Calculated properties

Task: estimate the r2SCAN+rVV10 result for the TiN/AlN/TiN stack in short circuit ((0001)-oriented wurtzite film, Ti-terminated (111) electrodes) (8 cation planes thick, rock-salt TiN strained to fit the film, abrupt single-domain model, with 1 N added for each outermost cation at its top interface, polarized toward the top interface, planes counted from the interface that the polarization points away from) (remark: not checked against measurements).
Answer: mean QTAIM charge of the cations in cation plane 1 2.39 e, mean QTAIM charge of the cations in cation plane 2 2.40 e, mean QTAIM charge of the cations in cation plane 3 2.40 e, mean QTAIM charge of the cations in cation plane 4 2.40 e, mean QTAIM charge of the cations in cation plane 5 2.40 e and mean QTAIM charge of the cations in cation plane 6 2.40 e

Q: What does r2SCAN+rVV10 give for the short-circuited Mo(110)/Pca2_1-Hf0.5Zr0.5O2(001)/Mo(110) heterostructure (8 cation planes thick, ordered alloy, bcc Mo strained to fit the film, abrupt single-domain model, polarization counted from cubic fluorite, with Zr in place of all the outermost cations at its top interface, polarized toward the top interface, planes counted from the interface that the polarization points away from) (remark: not checked against measurements)?
A: The mean QTAIM charge of the cations in cation plane 1 is 2.46 e, the mean QTAIM charge of the cations in cation plane 2 is 2.67 e, the mean QTAIM charge of the cations in cation plane 3 is 2.67 e, the mean QTAIM charge of the cations in cation plane 4 is 2.67 e, the mean QTAIM charge of the cations in cation plane 5 is 2.67 e and the mean QTAIM charge of the cations in cation plane 6 is 2.67 e.

Q: What does r2SCAN+rVV10 give for a shorted capacitor of wurtzite Al0.67Sc0.33N (0001) between Pt(111) electrodes (8 cation planes thick, ordered alloy with zigzag chains of the rarer cation, fcc Pt strained to fit the film, abrupt single-domain model, polarized from bottom to top, with one N vacancy in the layer of cation plane 4 from the bottom, one per 55 Å², neutral cell, planes counted from the interface that the polarization points away from) (remark: not checked against measurements)?
A: The mean QTAIM charge of the cations in cation plane 1 is 2.23 e, the mean QTAIM charge of the cations in cation plane 2 is 2.23 e, the mean QTAIM charge of the cations in cation plane 3 is 2.22 e, the mean QTAIM charge of the cations in cation plane 4 is 1.99 e, the mean QTAIM charge of the cations in cation plane 5 is 2.22 e and the mean QTAIM charge of the cations in cation plane 6 is 2.22 e.

Task: estimate the r2SCAN+rVV10 result for a wurtzite Al0.67Sc0.33N(0001) capacitor with short-circuited Mo(110) electrodes (8 cation planes thick, ordered alloy with zigzag chains of the rarer cation, bcc Mo strained to fit the film, single domain, with 1/3 O added for each outermost cation at its top interface, polarized away from the top interface, planes counted from the interface that the polarization points away from) (remark: not checked against measurements; an interface reacted).
Answer: mean QTAIM charge of the cations in cation plane 1 2.22 e, mean QTAIM charge of the cations in cation plane 2 2.23 e, mean QTAIM charge of the cations in cation plane 3 2.22 e, mean QTAIM charge of the cations in cation plane 4 2.22 e, mean QTAIM charge of the cations in cation plane 5 2.23 e and mean QTAIM charge of the cations in cation plane 6 2.23 e

Task: estimate the r2SCAN+rVV10 result for a polar o-phase (Pca21) HfO2 (111) layer between two grounded Pd (111) contacts (6 cation layers, fcc Pd electrodes strained to the film's in-plane lattice, abrupt interfaces, single domain, polarization referenced to cubic fluorite, layer 1 at the interface the polarization points away from) (remark: not checked against measurements).
Answer: mean QTAIM charge of the cations in cation plane 1 2.61 e, mean QTAIM charge of the cations in cation plane 2 2.66 e, mean QTAIM charge of the cations in cation plane 3 2.66 e, mean QTAIM charge of the cations in cation plane 4 2.66 e, mean QTAIM charge of the cations in cation plane 5 2.66 e and mean QTAIM charge of the cations in cation plane 6 2.56 e

Task: estimate the r2SCAN+rVV10 result for a shorted capacitor of monoclinic (P21/c) HfO2 (001) between Ta-ended TaN(111) electrodes (8 cation planes thick, clamped to the polar phase's lattice, twofold axis a along the polar phase's long axis, rock-salt TaN strained to fit the film, abrupt single-domain model, planes counted from an interface, mean of both sides) (remark: not checked against measurements).
Answer: mean QTAIM charge of the cations in cation plane 1 2.17 e, mean QTAIM charge of the cations in cation plane 2 2.64 e, mean QTAIM charge of the cations in cation plane 3 2.64 e and mean QTAIM charge of the cations in cation plane 4 2.64 e

Q: What does r2SCAN+rVV10 give for a shorted capacitor of tetragonal (P4mm) PbTiO3 (001) on SrO-ended SrRuO3(001) and under Al(001) (17 cation planes thick, ending in TiO2, cubic perovskite SrRuO3 and fcc Al strained to fit the film, abrupt single-domain model, polarized away from the top interface, planes counted from the interface that the polarization points away from) (remark: not checked against measurements; an electrode reconstructed)?
A: The mean QTAIM charge of the cations in cation plane 1 is 2.18 e, the mean QTAIM charge of the cations in cation plane 2 is 1.42 e, the mean QTAIM charge of the cations in cation plane 3 is 2.27 e, the mean QTAIM charge of the cations in cation plane 4 is 1.42 e, the mean QTAIM charge of the cations in cation plane 5 is 2.27 e and the mean QTAIM charge of the cations in cation plane 6 is 1.42 e.

Q: What does r2SCAN+rVV10 give for an orthorhombic (Pca2_1) Hf0.5Zr0.5O2(001) ferroelectric capacitor with Ti-terminated TiN(111) electrodes at zero bias (8 cation planes thick, ordered alloy, rock-salt TiN strained to fit the film, abrupt single-domain model, polarization counted from cubic fluorite, polarized from bottom to top, with one added O atom between cation planes 7 and 8 from the bottom, one per 79 Å², neutral cell, planes counted from the interface that the polarization points away from) (remark: not checked against measurements; the added atom left the layer that it was put in; the film became distorted at an interface)?
A: The mean QTAIM charge of the cations in cation plane 1 is 2.19 e, the mean QTAIM charge of the cations in cation plane 2 is 2.67 e, the mean QTAIM charge of the cations in cation plane 3 is 2.67 e, the mean QTAIM charge of the cations in cation plane 4 is 2.67 e, the mean QTAIM charge of the cations in cation plane 5 is 2.67 e and the mean QTAIM charge of the cations in cation plane 6 is 2.66 e.

Task: estimate the r2SCAN+rVV10 result for a shorted capacitor of polar (Pca21) HfO2 (001) between Mo(110) electrodes (8 cation planes thick, bcc Mo strained to fit the film, abrupt single-domain model, polarization counted from cubic fluorite, with 1/2 H added for each outermost cation at its top interface, polarized toward the top interface, planes counted from the interface that the polarization points away from) (remark: not checked against measurements).
Answer: mean QTAIM charge of the cations in cation plane 1 2.45 e, mean QTAIM charge of the cations in cation plane 2 2.66 e, mean QTAIM charge of the cations in cation plane 3 2.66 e, mean QTAIM charge of the cations in cation plane 4 2.66 e, mean QTAIM charge of the cations in cation plane 5 2.66 e and mean QTAIM charge of the cations in cation plane 6 2.66 e

Task: estimate the r2SCAN+rVV10 result for a shorted capacitor of polar (Pca21) Hf0.5Zr0.5O2 (001) between Au(110) electrodes (8 cation planes thick, ordered alloy, fcc Au strained to fit the film, abrupt single-domain model, polarization counted from cubic fluorite, planes counted from the interface that the polarization points away from) (remark: not checked against measurements; the electrode is strained by up to 6.0%; an electrode reconstructed).
Answer: mean QTAIM charge of the cations in cation plane 1 2.61 e, mean QTAIM charge of the cations in cation plane 2 2.67 e, mean QTAIM charge of the cations in cation plane 3 2.68 e, mean QTAIM charge of the cations in cation plane 4 2.68 e, mean QTAIM charge of the cations in cation plane 5 2.68 e and mean QTAIM charge of the cations in cation plane 6 2.68 e